DFT results

1. Rb-K-Cd-Pb compound Rb<sub>3</sub>KCd<sub>2</sub>Pb<sub>2</sub> (space group Pm, #6): PBEsol shear modulus (Hill average) 6.64 GPa, Young's modulus (Hill average) 16.94 GPa, Poisson's ratio (Hill average) 0.274, longitudinal speed of sound in a polycrystal 2.110 km/s, transverse speed of sound in a polycrystal 1.177 km/s, elastic Debye temperature 113.7 K
2. Rb<sub>2</sub>NaAuH<sub>6</sub> (rubidium sodium gold hydride) (space group I4/mmm, #139): PET-MAD-S 1.6 (machine-learned potential) shear modulus (Hill average) 12.79 GPa, Young's modulus (Hill average) 29.67 GPa, elastic constant C11 34.86 GPa, elastic constant C12 7.51 GPa, elastic constant C13 5.31 GPa, elastic constant C33 26.49 GPa
3. Rb-Na-Au-Bi compound Rb<sub>3</sub>NaAu<sub>2</sub>Bi<sub>2</sub> (space group Pm, #6): PET-MAD-S 1.6 (machine-learned potential) shear modulus (Hill average) 5.00 GPa, Young's modulus (Hill average) 13.67 GPa, Poisson's ratio (Hill average) 0.368, longitudinal speed of sound in a polycrystal 1.957 km/s, transverse speed of sound in a polycrystal 0.895 km/s, elastic Debye temperature 90.68 K
4. Hg<sub>4</sub>SSe<sub>3</sub> (space group P3m1, #156): Stillinger-Weber (force field) shear modulus (Hill average) 20.01 GPa, Young's modulus (Hill average) 53.58 GPa, elastic constant C11 83.81 GPa, elastic constant C12 43.51 GPa, elastic constant C13 39.15 GPa, elastic constant C33 87.49 GPa
5. ZrTaTi2V2Ru2 (space group P-4m2): PET-OMat-S (machine-learned potential) shear modulus (Hill average) 56.84 GPa, Young's modulus (Hill average) 151.2 GPa, elastic constant C11 223.4 GPa, elastic constant C12 121.0 GPa, elastic constant C13 103.9 GPa, elastic constant C33 231.5 GPa
6. Ba<sub>4</sub>MnCuSi<sub>6</sub> (barium manganese copper silicide) (space group Fmm2, #42): SevenNet-0 (machine-learned potential) (remark: not the ground state) shear modulus (Hill average) 20.17 GPa, Young's modulus (Hill average) 52.66 GPa, Poisson's ratio (Hill average) 0.305, longitudinal speed of sound in a polycrystal 4.008 km/s, transverse speed of sound in a polycrystal 2.122 km/s, elastic Debye temperature 238.9 K
7. ScInS2 (space group R-3m): PET-MAD-S 1.6 (machine-learned potential) shear modulus (Hill average) 28.11 GPa, Young's modulus (Hill average) 71.09 GPa, elastic constant C11 94.98 GPa, elastic constant C12 24.49 GPa, elastic constant C13 28.85 GPa, elastic constant C33 99.11 GPa
8. Co3Pd2Ni (space group Imma): EAM (force field) (remark: doubtful: it relaxed to a cell whose proportions differ from the given one's by over 8%) shear modulus (Hill average) 54.46 GPa, Young's modulus (Hill average) 147.8 GPa, Poisson's ratio (Hill average) 0.357, longitudinal speed of sound in a polycrystal 4.972 km/s, transverse speed of sound in a polycrystal 2.346 km/s, elastic Debye temperature 338.3 K
9. LaCrSi (lanthanum chromium silicide) (space group P4/nmm, #129): MACE-MPA-0 (machine-learned potential) shear modulus (Hill average) 16.41 GPa, Young's modulus (Hill average) 44.76 GPa, elastic constant C11 81.00 GPa, elastic constant C12 27.51 GPa, elastic constant C13 48.59 GPa, elastic constant C33 90.15 GPa
10. KTaO<sub>3</sub> (potassium tantalum oxide) (space group Pm-3m, #221), initial space group: Pm-3m: WC shear modulus (Hill average) 128.3 GPa, Young's modulus (Hill average) 317.8 GPa, elastic constant C11 454.3 GPa, elastic constant C12 76.33 GPa, elastic constant C44 98.56 GPa [observed: shear modulus 124 GPa, Young's modulus 316 GPa, C11 431 GPa (cubic, single crystal, 298 K), C12 103 GPa (cubic, single crystal, 298 K), C44 109 GPa (cubic, single crystal, 298 K)]
11. Ce<sub>2</sub>S<sub>2</sub>Te (space group I4/mmm, #139): MACE-MPA-0 (machine-learned potential) shear modulus (Hill average) 8.97 GPa, Young's modulus (Hill average) 24.96 GPa, elastic constant C11 73.21 GPa, elastic constant C12 28.29 GPa, elastic constant C13 13.33 GPa, elastic constant C33 86.64 GPa
12. Cd<sub>2</sub>Zn<sub>4</sub>S<sub>5</sub>Se (space group P3m1, #156): PET-OMat-S (machine-learned potential) shear modulus (Hill average) 24.79 GPa, Young's modulus (Hill average) 65.28 GPa, elastic constant C11 90.57 GPa, elastic constant C12 43.24 GPa, elastic constant C13 37.57 GPa, elastic constant C33 117.3 GPa
13. Rb<sub>2</sub>CdPbTe<sub>4</sub> (rubidium cadmium lead telluride) (space group I-42m, #121): PBEsol (remark: doubtful: the smearing may have much effect on the result) shear modulus (Hill average) 6.05 GPa, Young's modulus (Hill average) 16.27 GPa, elastic constant C44 2.38 GPa
14. C54H58Ge2 (space group P-1): PET-OMAD-S+D3(BJ) (machine-learned potential) (remark: doubtful: the cell is unstable against strain in DFT) shear modulus (Hill average) 4.93 GPa, Young's modulus (Hill average) 12.78 GPa, Poisson's ratio (Hill average) 0.296
15. Ti<sub>4</sub>AuAsN<sub>2</sub> (space group P-6m2, #187): MACE-MPA-0 (machine-learned potential) shear modulus (Hill average) 71.71 GPa, Young's modulus (Hill average) 188.4 GPa, elastic constant C11 269.9 GPa, elastic constant C12 107.3 GPa, elastic constant C13 128.0 GPa, elastic constant C33 249.4 GPa
16. YScSe (space group P4/nmm), on the lattice of YScTe: PET-MAD-S 1.6 (machine-learned potential) shear modulus (Hill average) 20.89 GPa, Young's modulus (Hill average) 54.50 GPa, elastic constant C11 64.12 GPa, elastic constant C12 52.54 GPa, elastic constant C13 29.72 GPa, elastic constant C33 68.18 GPa
17. TiMoInC (space group P63mc): SevenNet-0 (machine-learned potential) shear modulus (Hill average) 59.68 GPa, Young's modulus (Hill average) 158.9 GPa, elastic constant C11 239.8 GPa, elastic constant C12 114.2 GPa, elastic constant C13 115.7 GPa, elastic constant C33 241.1 GPa
18. HfZrPd6 (space group P4/mmm): PET-OMat-S (machine-learned potential) shear modulus (Hill average) 75.57 GPa, Young's modulus (Hill average) 197.4 GPa, elastic constant C11 243.2 GPa, elastic constant C12 133.0 GPa, elastic constant C13 133.0 GPa, elastic constant C33 242.6 GPa
19. Mn-Pt-Ni compound Mn<sub>2</sub>Pt<sub>3</sub>Ni<sub>2</sub> (space group Cm, #8): MACE-MPA-0 (machine-learned potential) shear modulus (Hill average) 61.90 GPa, Young's modulus (Hill average) 166.5 GPa, Poisson's ratio (Hill average) 0.345, longitudinal speed of sound in a polycrystal 4.368 km/s, transverse speed of sound in a polycrystal 2.125 km/s, elastic Debye temperature 294.5 K
20. Pb<sub>4</sub>TaNbO<sub>9</sub> (lead tantalum niobium oxide) (space group P3c1, #158): MACE-MPA-0 (machine-learned potential) shear modulus (Hill average) 17.84 GPa, Young's modulus (Hill average) 47.42 GPa, elastic constant C11 134.2 GPa, elastic constant C12 92.74 GPa, elastic constant C13 32.15 GPa, elastic constant C33 25.38 GPa
21. Hf-Co compound Hf<sub>2</sub>Co (space group I4/mcm, #140): PET-OMat-S (machine-learned potential) shear modulus (Hill average) 28.11 GPa, Young's modulus (Hill average) 78.75 GPa, elastic constant C11 187.5 GPa, elastic constant C12 150.6 GPa, elastic constant C13 87.73 GPa, elastic constant C33 180.1 GPa
22. CuZnO<sub>2</sub> (copper zinc oxide) (space group I4<sub>1</sub>/amd, #141): SevenNet-l3i5 (machine-learned potential) shear modulus (Hill average) 39.52 GPa, Young's modulus (Hill average) 110.1 GPa, elastic constant C11 221.3 GPa, elastic constant C12 146.5 GPa, elastic constant C13 163.4 GPa, elastic constant C33 173.0 GPa
23. Mg<sub>3</sub>ZnN<sub>2</sub>O (space group P4/mmm, #123): r2SCAN shear modulus (Hill average) 73.27 GPa, Young's modulus (Hill average) 185.3 GPa, elastic constant C11 279.9 GPa, elastic constant C12 19.03 GPa, elastic constant C13 65.26 GPa
24. Y-Fe-Ga compound Y<sub>3</sub>FeGa<sub>5</sub> (space group P-62m, #189): SevenNet-l3i5 (machine-learned potential) shear modulus (Hill average) 28.88 GPa, Young's modulus (Hill average) 76.72 GPa, elastic constant C11 101.4 GPa, elastic constant C12 51.90 GPa, elastic constant C13 62.61 GPa, elastic constant C33 118.2 GPa